* a-HfO2 with an areal fluorine density of 6.7×10¹⁴ cm⁻², ligand transfer F* + Hacac → acac* + HF, which hands acac to a top Hf atom (originally bonded to 5 F and 1 O), 1.19 nm² supercell: RPBE//r²SCAN+rVV10 (remark: r2SCAN+rVV10 missed its lab check on barriers; a higher saddle may lie on the way; one patch of a glass that a learned potential made; the barrier may be largely the molecule's release from another site; the saddle may be that of another motion; the surface is metastable, as it has a lower form) activation barrier (from the adsorbed state) 0.89 eV, transition-state energy (relative to the separated reactants) 0.32 eV, reverse barrier (from an intermediate) 0.45 eV
* stepped Si(001)-(2×1) with nonrebonded SB steps, H-terminated except at the reaction site, reaction AsH2* + H* → AsH* + H2(g) (elimination from an adsorbed fragment; the group's H leaves with the other site's H, and its As atom bonds to that site) at two neighbouring atoms of a step's edge (Si-AsH2 and Si-H), 4.73 nm² supercell: rev-vdW-DF2//r²SCAN+rVV10 (remark: not checked against measurements) activation barrier (from the start of the path) 1.85 eV, reverse barrier (from the adsorbed products) 1.13 eV
* amorphous SiO2 with 4.1 OH per nm², carrying the product of O-H* + Mo(C6H6)2 → O-Mo(C6H6)(C6H6·H)*, reaction Mo(C6H6)(C6H6·H)* + H2 → Mo(C6H6·H)(H2)* + C6H6 (with further changes of bonds, with the co-reactant's H-H bond parted), surface cell area 1.45 nm²: optB88-vdW//r²SCAN+rVV10 (remark: not checked against measurements; a lower path may exist; from a constrained structure, not a true saddle; one patch of a glass that a learned potential made; the precursor's own reaction is doubtful; the slab has a lower form) activation barrier (from the adsorbed state) 1.13 eV, transition-state energy (relative to the separated reactants) 1.02 eV
* clean (100)-oriented TiN surface, reaction [C5H4N]* + Mo(PhEt)2 → [C5H4N]Mo(PhEt)* + PhEt (Mo(PhEt)2 = bis(ethylbenzene)molybdenum) at a full inhibitor layer of pyridine (bound by pyridine → C5H4N* + ½ H2; 4.5 per nm²), less one molecule per cell,, surface cell area 1.78 nm²: optB88-vdW//r²SCAN+rVV10 (remark: not checked against measurements; from a constrained structure, not a true saddle) activation barrier (from the adsorbed state) 2.56 eV